ZrNbC2 [R-3m] was studied in the RPA on formation and cohesion (on PBEsol's orbitals) (remark: from hcp Zr), where its ΔE_f^RPA equals -0.87 eV/atom. LiFeAlH6 [F-43m] was studied in r2SCAN, where its net magnetic moment μ equals 0.00 μB per atom. Within r2SCAN+rVV10, Na4Sr2SnAs4 [P6_3cm] is found to have a formation enthalpy of -0.82 eV/atom. SrBiO2Cl [I4_1/amd] was studied in r2SCAN, where its formation enthalpy equals -2.23 eV/atom. open-framework elemental silicon (Si24) was studied in r2SCAN, where its crystal density equals 2.15 g/cc, its decomposition energy (negative if stable) equals 110 meV atom⁻¹ and its energy of cohesion equals 4.56 eV/atom. Measurements on Si (Cmcm) find a density of 2.163 g/cm³ (Si24). Measurements on Si (Fd-3m) find a cohesive energy of 456 kJ/mol (heat of atomization). Within r2SCAN, CuFe3O6 [C2] is found to have a largest site-resolved magnetic moment of 3.70 μB, a spontaneous magnetization of 0.11 T and a lowest energy among non-FM spin configurations, referenced to FM of -226 meV per magnetic atom. Within r2SCAN, SrAs2O6 [P6_3/mcm] is found to have a crystal density of 4.94 g/cc, a decomposition energy (negative if stable) of -94 meV atom⁻¹ and an energy of cohesion of 4.67 eV/atom. strontium disulfide [I4/mcm] was studied in r2SCAN, where its crystal density equals 3.49 g/cc, its decomposition energy (negative if stable) equals 22 meV atom⁻¹ and its energy of cohesion equals 4.19 eV/atom. Within r2SCAN, Y4ScNi2BiF [I4/mcm] is found to have a crystal density of 6.18 g/cc, an energy of cohesion of 4.74 eV/atom and a total DOS at the Fermi energy of 0.608 per eV per atom. Swarts reagent [P4/mbm] was studied in r2SCAN+D4, where its formation enthalpy equals -2.43 eV/atom. When SbF3 (orthorhombic, Ama2) is measured, the formation enthalpy is -915.5 kJ/mol (298 K). KNaPtAs2 [P-1] was studied in r2SCAN, where its formation enthalpy equals -0.59 eV/atom. scheelite-type barium molybdate(VI) was studied in r2SCANh, where its net magnetic moment μ equals 0.00 μB per atom.